Simulation summary

## Zr3S2Se3Te (space group P3m1)
HSE06 results
density of states within about 0.2 eV of the Fermi energy: 0.144 states/eV per atom

## ordered WGe₀.₅Si₁.₅ (space group P4mm)
BEEF-vdW results
volume: 14.1 Å3/atom